DFT results

- A15 Mo3Pt (Pm-3n): PET-OMAD-S (machine-learned potential) (remark: without LO-TO splitting) top zone-centre optical mode 246 cm-1
- tetragonal Al1 Ca1 Ga1 Te4 (#125): PET-OMat-S+D3(BJ) (machine-learned potential) E_form -0.71 eV atom⁻¹
- orthorhombic In1 N5 Sc3 Y1 (#44): LDA theoretical minimum direct band gap 0.595 eV
- rhombohedral ordered In0.4Al0.6N (#160), -1% (0001) biaxial strain: r2SCAN strain energy 2.960 meV atom⁻¹, avg. in-plane stress (+ = tension) -3.885 GPa
- tetragonal Cu1 Ga1 S4 Zn2 (#82): PBEsol frequency of the lowest Γ-point optical mode (negative values denote imaginary frequencies) 86.96 cm-1
- orthorhombic B4 Hf1 Mo1 (#71): PBEsol bulk modulus B_0 289 GPa
- rhombohedral Hf1 O3 Sr1 (#167): WC V/N 13.5 Å3/atom
- tetragonal C4 Hf1 Si3 (#115): GLLB-SC (remark: doubtful) hole eff. mass (directional harmonic avg.) 0.750 m₀
- tetragonal Cd2 Mg1 S3 (#119), uniaxial strain ε = +1% along [001]: r2SCAN V/N 24.5 Å3/atom
- hexagonal ordered GaTe0.5S0.5 (#186), biaxially strained by +2.4% in the (0001) plane, cell otherwise fixed: rVV10 strain energy 8.901 meV atom⁻¹, avg. in-plane stress (+ = tension) 2.081 GPa
- cubic Ga1 Ni1 Ru1 Sc1 (#216), fixed ScRuNiAl cell: r2SCAN density of states N(E) averaged over approximately E_F ± 0.2 eV 0.253 states/eV per atom, average electron speed at the Fermi level 3.922 10⁵ m/s, highest spin magnetic moment among all atomic sites 0.000 μB
- monoclinic Ag2 Al1 In1 S2 Se2 (#5): HSE06 (remark: without LO-TO splitting) top zone-centre optical mode 424 cm-1
- monoclinic Br1 Cl1 H2 Rb4 (#10), P = 6 GPa: LAK V/N 25.5 Å3/atom
- hexagonal F1 H4 N1 (#186), P = 6 GPa: TPSSh theoretical minimum direct band gap 7.940 eV
- cubic ordered Li3Sb0.75As0.25 (#221): r2SCAN E_form -0.76 eV atom⁻¹
- orthorhombic Br1 I1 S2 Y2 (#25): rVV10 (remark: without LO-TO splitting) top zone-centre optical mode 304 cm-1
- Li3Zr3PdPt2Ga3 (Imm2): PET-OMat-S+D3(BJ) (machine-learned potential) transverse wave speed c_T in a polycrystalline solid 2.721 km s⁻¹, elastic Debye temperature θ_D 363.7 K
- rhombohedral Al1 As2 B4 P3 (#160), P = 6 GPa: HSE06 theoretical bandgap energy 0.73 eV
- trigonal Ce2 O2 S1 (#164): PBEsol net magnetization 0.40 Bohr magnetons per atom
- Sr6Bi3IBr2 (C2/m): HSE06 V/N 39.5 Å3/atom
- tetragonal Sc1 Si1 Ti1 (#129): optB86b-vdW V/N 17.8 Å3/atom
- orthorhombic perovskite BaTiO3, under +3.38% shear between [100] and [001]: AM05+U ⟨ε_∞⟩ 5.394, isotropically averaged refractive index n(λ → ∞) 2.322; vs experiment: unstrained BaTiO3 (P4mm): electronic permittivity = 5.76 (square of refractive index); unstrained BaTiO3 (orthorhombic, Amm2): refractive index = 2.395 (at 589 nm, least principal value)
- orthorhombic Ag3 P1 S4 (#31), +1% (100) biaxial strain: r2SCAN static relative permittivity 9.3
- SrAg2Al2 (I4/mmm): PET-MAD-S 1.6 (machine-learned potential) bulk modulus B_0 59 GPa